Simulation summary

- Rb2TeCl2F4 [I4/mmm]: r²SCAN+rVV10 shifted to the HSE06 gap ordinary index no at 589 nm (E ⊥ c) 1.58, refractive index along the c axis at 589 nm 1.99
- HgAsP [R3m]: r²SCAN+rVV10 shifted to the HSE06 gap ordinary index no at 589 nm (E ⊥ c) 4.71, refractive index along the c axis at 589 nm 4.51
- MnPtS₄ [C2/m]: r²SCAN+rVV10 shifted to the HSE06 gap refractive index at 589 nm for light polarized along b 4.45, index of refraction at 51° to the a-axis for a wavelength of 589 nm 3.54, index of refraction at 589 nm for light polarized 23° from the c-axis 4.55
- C₂₈H₂₄O₄S₄ [P-1]: r²SCAN+rVV10 shifted to the HSE06 gap RI at 589 nm (vibration direction 13° from b) 1.72, index of refraction at 39° to the a-axis for a wavelength of 589 nm 1.93, index of refraction at 589 nm for light polarized 21° from the c-axis 2.08
- Rb₃DyY₂Se₆ [C2/m]: r²SCAN+rVV10 shifted to the HSE06 gap refractive index n for 589 nm light polarised normal to (001) 2.30, refractive index at 589 nm for light polarized along b 2.43, index of refraction along a at a wavelength of 589 nm 2.43
- BeAsBr [Cmcm]: r²SCAN+rVV10 shifted to the HSE06 gap index of refraction along a at a wavelength of 589 nm 2.23, refractive index at 589 nm for light polarized along b 2.42, refractive index along the c axis at 589 nm 2.61
- CsCmO₂ [P6₃/mmc]: r²SCAN shifted to the HSE06 gap ordinary index no at 589 nm (E ⊥ c) 2.09, refractive index along the c axis at 589 nm 2.01
- silicon ditelluride [P2₁/c]: r²SCAN+rVV10 shifted to the HSE06 gap refractive index (589 nm, nearly ⊥ bc plane) 3.54, refractive index at 589 nm for light polarized along b 3.54, index of refraction at 589 nm for light polarized 6° from the c-axis 3.67
- Ba₂FeWO₆ [Immm]: r²SCAN+U shifted to the HSE06 gap index of refraction along a at a wavelength of 589 nm 2.39, refractive index at 589 nm for light polarized along b 2.35, refractive index along the c axis at 589 nm 2.44
- Cs₃LaTm₂Te₆ [C2/m]: r²SCAN+rVV10 shifted to the HSE06 gap refractive index n for 589 nm light polarised normal to (001) 2.59, refractive index at 589 nm for light polarized along b 2.78, index of refraction along a at a wavelength of 589 nm 2.78
- NaInTeS [Cc]: r²SCAN+rVV10 shifted to the HSE06 gap index of refraction at 589 nm for light polarized 8° from the c-axis 2.42, refractive index (589 nm, nearly ⊥ bc plane) 2.62, refractive index at 589 nm for light polarized along b 2.65
- C₁₂H₁₄Cl₂N₂O₂ [C2/c]: r²SCAN+rVV10 shifted to the HSE06 gap index of refraction at 29° to the a-axis for a wavelength of 589 nm 1.61, refractive index at 589 nm for light polarized along b 1.70, index of refraction at 589 nm for light polarized 47° from the c-axis 1.90